the Boltzmann equation for a metal (r²SCAN, scaled by Ziman's formula, with PBEsol's spin-orbit correction) run on Lu2CoGe6 in Amm2, No. 38 finished: electrical resistivity due to phonon scattering at 77 K in the Ziman approximation, using r2SCAN with any correction for spin-orbit interaction = 8.79 micro-ohm cm
the Boltzmann equation for a metal (r²SCAN, scaled by Ziman's formula, with PBEsol's spin-orbit correction) run on Hf4TiC5 in I4/m finished: electrical resistivity due to phonon scattering at 77 K in the Ziman approximation, using r2SCAN with any correction for spin-orbit interaction = 1.17 micro-ohm cm
the Boltzmann equation for a metal (r²SCAN, scaled by Ziman's formula, with PBEsol's spin-orbit correction) run on Y2SnTe in R-3m, No. 166 finished: electrical resistivity due to phonon scattering at 77 K in the Ziman approximation, using r2SCAN with any correction for spin-orbit interaction = 6.01 micro-ohm cm
the Boltzmann equation for a metal (r²SCAN, scaled by Ziman's formula, with PBEsol's spin-orbit correction) run on Ca2Tl2N in P-3m1, spin-orbit: if heavy finished: electrical resistivity due to phonon scattering at 77 K in the Ziman approximation, using r2SCAN with any correction for spin-orbit interaction = 25.72 micro-ohm cm
the Boltzmann equation for a metal (r²SCAN, scaled by Ziman's formula, with PBEsol's spin-orbit correction) run on WRu7 in P-6m2 finished: electrical resistivity due to phonon scattering at 77 K in the Ziman approximation, using r2SCAN with any correction for spin-orbit interaction = 1.70 micro-ohm cm
the Boltzmann equation for a metal (r²SCAN, scaled by Ziman's formula, with PBEsol's spin-orbit correction) run on Pb5Se6 in C2/m, No. 12 finished: electrical resistivity due to phonon scattering at 77 K in the Ziman approximation, using r2SCAN with any correction for spin-orbit interaction = 48.91 micro-ohm cm
the Boltzmann equation for a metal (r²SCAN, scaled by Ziman's formula, with PBEsol's spin-orbit correction) run on NaAuSb in F-43m, No. 216 finished: electrical resistivity due to phonon scattering at 77 K in the Ziman approximation, using r2SCAN with any correction for spin-orbit interaction = 5.20 micro-ohm cm
the Boltzmann equation for a metal (r²SCAN, scaled by Ziman's formula, with PBEsol's spin-orbit correction) run on Zr6Tc5Au in P-3m1, No. 164, spin-orbit: if heavy finished: electrical resistivity due to phonon scattering at 77 K in the Ziman approximation, using r2SCAN with any correction for spin-orbit interaction = 2.04 micro-ohm cm
the Boltzmann equation for a metal (r²SCAN, scaled by Ziman's formula, with PBEsol's spin-orbit correction) run on Heusler Cu2HfAl finished: electrical resistivity due to phonon scattering at 77 K in the Ziman approximation, using r2SCAN with any correction for spin-orbit interaction = 2.48 micro-ohm cm
the Boltzmann equation for a metal (r²SCAN, scaled by Ziman's formula, with PBEsol's spin-orbit correction) run on CaPtIn in Pnma, No. 62 finished: electrical resistivity due to phonon scattering at 77 K in the Ziman approximation, using r2SCAN with any correction for spin-orbit interaction = 4.42 micro-ohm cm
the Boltzmann equation for a metal (r²SCAN, scaled by Ziman's formula, with PBEsol's spin-orbit correction) run on Y3Te4 in Pbam, No. 55 finished: electrical resistivity due to phonon scattering at 77 K in the Ziman approximation, using r2SCAN with any correction for spin-orbit interaction = 10.81 micro-ohm cm
the Boltzmann equation for a metal (r²SCAN, scaled by Ziman's formula, with PBEsol's spin-orbit correction) run on Nb2SnB in P63/mmc finished: electrical resistivity due to phonon scattering at 77 K in the Ziman approximation, using r2SCAN with any correction for spin-orbit interaction = 2.96 micro-ohm cm
the Boltzmann equation for a metal (r²SCAN, scaled by Ziman's formula, with PBEsol's spin-orbit correction) run on TaBeB in P-6m2, No. 187 finished: electrical resistivity due to phonon scattering at 77 K in the Ziman approximation, using r2SCAN with any correction for spin-orbit interaction = 1.19 micro-ohm cm
the Boltzmann equation for a metal (r²SCAN, scaled by Ziman's formula, with PBEsol's spin-orbit correction) run on ZrSnTe in P4/nmm, No. 129 finished: electrical resistivity due to phonon scattering at 77 K in the Ziman approximation, using r2SCAN with any correction for spin-orbit interaction = 6.11 micro-ohm cm
the Boltzmann equation for a metal (r²SCAN, scaled by Ziman's formula, with PBEsol's spin-orbit correction) run on BaPtGe in P2_13, No. 198 finished: electrical resistivity due to phonon scattering at 77 K in the Ziman approximation, using r2SCAN with any correction for spin-orbit interaction = 7.73 micro-ohm cm
the Boltzmann equation for a metal (r²SCAN, scaled by Ziman's formula, with PBEsol's spin-orbit correction) run on Sc3TaN4 in P6_3/mmc, No. 194, spin-orbit: if heavy finished: electrical resistivity due to phonon scattering at 77 K in the Ziman approximation, using r2SCAN with any correction for spin-orbit interaction = 0.99 micro-ohm cm
the Boltzmann equation for a metal (r²SCAN, scaled by Ziman's formula, with PBEsol's spin-orbit correction) run on Heusler Ni2HfAl in Fm-3m finished: electrical resistivity due to phonon scattering at 77 K in the Ziman approximation, using r2SCAN with any correction for spin-orbit interaction = 7.38 micro-ohm cm
the Boltzmann equation for a metal (r²SCAN, scaled by Ziman's formula, with PBEsol's spin-orbit correction) run on FeB-type hafnium monosilicide in Pnma, No. 62 finished: electrical resistivity due to phonon scattering at 77 K in the Ziman approximation, using r2SCAN with any correction for spin-orbit interaction = 3.19 micro-ohm cm
the Boltzmann equation for a metal (r²SCAN, scaled by Ziman's formula, with PBEsol's spin-orbit correction) run on Y3PtO in Cmcm, No. 63 finished: electrical resistivity due to phonon scattering at 77 K in the Ziman approximation, using r2SCAN with any correction for spin-orbit interaction = 22.51 micro-ohm cm
the Boltzmann equation for a metal (r²SCAN, scaled by Ziman's formula, with PBEsol's spin-orbit correction) run on Ti3PbN in Cmcm, No. 63 finished: electrical resistivity due to phonon scattering at 77 K in the Ziman approximation, using r2SCAN with any correction for spin-orbit interaction = 7.52 micro-ohm cm
the Boltzmann equation for a metal (r²SCAN, scaled by Ziman's formula, with PBEsol's spin-orbit correction) run on Sc2TaB6 in P6/mmm, No. 191 finished: electrical resistivity due to phonon scattering at 77 K in the Ziman approximation, using r2SCAN with any correction for spin-orbit interaction = 0.55 micro-ohm cm
the Boltzmann equation for a metal (r²SCAN, scaled by Ziman's formula, with PBEsol's spin-orbit correction) run on TiW7 in P4/mmm finished: electrical resistivity due to phonon scattering at 77 K in the Ziman approximation, using r2SCAN with any correction for spin-orbit interaction = 0.71 micro-ohm cm
the Boltzmann equation for a metal (r²SCAN, scaled by Ziman's formula, with PBEsol's spin-orbit correction) run on TaNb2C2 in C2/c, No. 15, spin-orbit: if heavy finished: electrical resistivity due to phonon scattering at 77 K in the Ziman approximation, using r2SCAN with any correction for spin-orbit interaction = 2.58 micro-ohm cm
the Boltzmann equation for a metal (r²SCAN, scaled by Ziman's formula, with PBEsol's spin-orbit correction) run on Hf3SiC in Cmcm finished: electrical resistivity due to phonon scattering at 77 K in the Ziman approximation, using r2SCAN with any correction for spin-orbit interaction = 4.19 micro-ohm cm